First-principles data

Ga interstitial in hydrogenated amorphous silicon carbonitride (a-SiCN:H, 39 at.% H), averaged over the lowest-energy site in each cell | r2SCAN+rVV10 on r2SCAN geometries (remark: not checked against measurements; the glass is a bond-switching model) | transition level above valence band (+1/0) 2.01 eV
one Se atom on free-standing graphene with a six-atom hole (one ring) | r2SCAN+rVV10 (remark: r2SCAN+rVV10 missed the one such barrier measured; the atom falls into the opening, which then holds it) | barrier to pass through the sheet from where it lands 0.00 eV